{"compound": "NbW2Mo2", "space_group": "Fmmm", "method": "GGA-PBE", "near-Fermi-level density of states (DOS, window half-width ≈ 0.2 eV) [states/eV per atom]": 0.492}